Calculated properties

* Zr3PtNi2Zn3 [P-62m, No. 189], (10-10) face, d_slab = 18.0 Å: r²SCAN+rVV10 density of states within about 0.2 eV of the Fermi level 0.706 states/eV per atom
* Ca2AgCu2 [C2/c, No. 15], (010) face, d_slab = 8.4 Å: DFT-HSE06 density of states within about 0.2 eV of the Fermi level 0.441 states/eV per atom
* Sn3Si5 [P-4m2, No. 115], neutral silicon antisite on the tin site (Si_Sn) (site 1 of 2), 32-atom supercell, Sn-rich conditions: MS0 (remark: doubtful: it includes the strain energy of another functional's geometry) formation energy -0.68 eV
* ScTaCr4 [F-43m, No. 216], substitutional hafnium on the scandium site (Hf_Sc), substitution level 1/4: DFT-PBEsol density of states within about 0.4 eV of the Fermi level 0.639 states/eV per atom
* NiSn [P63/mmc, No. 194], (10-10) face, d_slab = 13.6 Å: r²SCAN+rVV10 work function 4.34 eV
* CrB-type VB [Cmcm, No. 63], (100) face, d_slab = 6.0 Å: DFT-HSE06 work function 3.91 eV
* Mn2Ag13Bi6O18 [R3m, No. 160], well-separated dopants: DFT-PBEsol density of states within about 0.4 eV of the Fermi level 0.096 states/eV per atom, spin polarisation near the Fermi level 15.74 %, net spin moment of the cell 7 μB, largest spin moment on one atom 3.711 μB, interaction energy of the pair (negative for attraction) 1.666 eV
* Co8Ge3Si5 [R3, No. 146], neutral cobalt antisite on the germanium site (Co_Ge), relative to the pure elements, supercell of 64 atoms: MACE-MPA-0 (machine-learned potential) formation energy 0.57 eV
* Co, (0001) film, t ≈ 15 Å, outermost Co atoms replaced with Fe: DFT-r2SCAN work function 4.11 eV
* thortveitite (Sc2Si2O7) [C2/m, No. 12], substitutional vanadium on the silicon site, substitution level 1/8: DFT-r2SCAN substitution energy 1.78 eV
* hexagonal YGaO3 [P63cm, No. 185], substitutional cadmium on the gallium site (Cd_Ga), substitution level 1/6: EV93 net spin moment of the cell 1.01 μB, largest spin moment on one atom 0.158 μB
* Mg2SnZnO4 [Pmm2], Al substituting for Zn, 1 in 4: r²SCAN+D3(BJ)-ATM substitution energy -1.79 eV
* CdHg4S5 [Cm, No. 8], (010) face, d_slab = 8.3 Å: DFT-HSE06 ionization potential 6.17 eV
* TiSn3S4Se4 [Pm, No. 6], substitutional antimony on the tin site (Sb_Sn) (site 3 of 3), substitution level 1/6: r²SCAN+D3(BJ)+SOC (remark: doubtful: it includes the strain energy of another functional's geometry) substitution energy 0.90 eV
* V2ZnN [R-3m], neutral N vacancy, 28-atom cell: DFT-HSE06 density of states within about 0.4 eV of the Fermi level 0.400 states/eV per atom
* V2FePt6 [P-62m], (10-10) surface, 6.4 Å film: DFT-r2SCAN (remark: not the ground state) magnetic moment 0.82 μB/atom
* Ti8Ta2Rh [P-1, No. 2], substitutional niobium on the titanium site (Nb_Ti) (next to 1 Rh, 1 Ta and 9 Ti), substitution level 1/24: DFT-r2SCAN lattice constant a 4.539 Å, lattice constant b 5.360 Å, lattice constant c 7.956 Å, mean distance from the doped site to its 11 nearest neighbours 2.876 Å, change in volume per atom 0.144 %
* Au3AgZn4 [R-3m, No. 166]: DFT-PBEsol density of states within about 0.4 eV of the Fermi level 0.239 states/eV per atom
* MnPt12In3 [P4/mmm, No. 123], neutral indium vacancy (V_In) (site 1 of 2), relative to the pure elements, supercell of 32 atoms: DFT-PBEsol formation energy 2.93 eV
* PbFCl-type EuOCl [P4/nmm], F substituting for O, 1 in 8: DFT-PBEsol density of states within about 0.4 eV of the Fermi level 1.946 states/eV per atom, spin polarisation near the Fermi level 100 %, net spin moment of the cell 49 μB, largest spin moment on one atom 6.152 μB
* Nb3S4 [P63/m], Sb substituting for Nb, 1 in 12: PET-MAD-S 1.6 (machine-learned potential) substitution energy 4.38 eV
* Ti3TaSn2 [P-3m1, No. 164]: DFT-PBEsol elastic constant C33 244.4 GPa, elastic constant C44 53.35 GPa, Poisson's ratio (Hill average) 0.323, longitudinal speed of sound in a polycrystal 4.919 km/s, transverse speed of sound in a polycrystal 2.518 km/s, elastic Debye temperature 322.3 K
* Zr2NbRh [P4/mmm, No. 123], (110) face, d_slab = 9.3 Å: DFT-r2SCAN mean distance to the nearest neighbour 2.769 Å, distance between the film's outermost nuclei 7.146 Å, shortest distance between two atoms 2.696 Å
* Ta5Si3 [Fmmm, No. 69], substitutional platinum on the tantalum site (Pt_Ta) (site 1 of 3), substitution level 1/20: DFT-HSE06 density of states within about 0.4 eV of the Fermi level 0.329 states/eV per atom
* Hf3RuPd2, (110) film, roughly 9 angstroms thick: DFT-PBEsol density of states within about 0.2 eV of the Fermi level 0.728 states/eV per atom
* AuAg5 [P4/mmm, No. 123], (110) face, d_slab = 4.1 Å: AM05 density of states within about 0.2 eV of the Fermi level 0.248 states/eV per atom
* SrCa8Mg4 [C2/m]: r²SCAN+SOC density of states within about 0.4 eV of the Fermi level 0.931 states/eV per atom
* TaNbV2N4 [P-6m2, No. 187]: DFT-PBEsol density of states within about 0.4 eV of the Fermi level 0.329 states/eV per atom
* HgZn2S2Se [P3m1], (11-20) surface, 6.0 Å film: HISS+SOC calculated smallest direct gap 2.949 eV
* α-BiFeO3, substitutional boron on the iron site (B_Fe), substitution level 1/8: DFT-HSE06 calculated widest gap near the Fermi level 3.457 eV, calculated gap between filled and empty levels 3.457 eV, net spin moment of the cell 5 μB, largest spin moment on one atom 4.070 μB
* BaAg2CuF8 [I-4, No. 82], neutral silver vacancy (V_Ag) (4-fold site), 24 atoms per supercell: DFT-r2SCAN (remark: doubtful) density of states within about 0.4 eV of the Fermi level 0.144 states/eV per atom, spin polarisation near the Fermi level -86.85 %
* TiP4 [C2/c, No. 15]: DFT-HSE06 volume 16.9 Å³/atom